{"compound": "C₄Cl₃CoO₄Si", "space_group": "R3, rhombohedral", "system": "at 1.5 GPa", "method": "TASK", "calculated VBM–CBM gap [eV]": 4.62}
{"compound": "t-Se", "system": "+1.5% shear deformation between [11-20] and [0001]", "method": "HSE06+D3", "calculated VBM–CBM gap [eV]": 2.07, "lab value": "unstrained Se (grey (trigonal), P3121): band gap = 1.8 eV"}